amorphous Y2Si2O7 network, one H2O molecule by rev-vdW-DF2 on r²SCAN+rVV10 geometries (remark: not checked against measurements; a learned potential made the glass; for the intact gas, which may also react with the glass) => insertion energy at the most favorable site (from the gas phase, negative when bound, median across 5 cells) -1.06 eV
amorphous GeO2 network, one NH3 molecule by PBE0-D3(BJ) on r²SCAN+rVV10 geometries (remark: not checked against measurements; a learned potential made the glass) => insertion energy at the most favorable site (from the gas phase, negative when bound, median across 5 cells) -1.24 eV
amorphous Ta2O5 network, one triplet O2 molecule by PBE0-D3(BJ) on r²SCAN+rVV10 geometries (remark: not checked against measurements; a learned potential made the glass; the search can miss sites where the gas takes an electron or reacts) => insertion energy at the most favorable site (from the gas phase, negative when bound, median across 5 cells) 0.20 eV
amorphous GeSe, one H2O molecule by r²SCAN+rVV10 (remark: not checked against measurements; a learned potential made the glass) => insertion energy at the most favorable site (from the gas phase, negative when bound, median across 5 cells) -0.54 eV, zero-point-corrected solution energy at the lowest-energy site (gas-phase reference, negative when bound, median over 5 cells) -0.47 eV